Within DFT-PBEsol, the (100) surface of RuNiSi4 (C2/m) (6.2 Å film) is found to have an E_surf of 1.42 J/m^2.

Within PBE+D3(BJ), hexagonal ZrSSe (P-6m2) is found to have an electronic density of states near the Fermi level (within about 0.4 eV) of 0.288 states/eV per atom.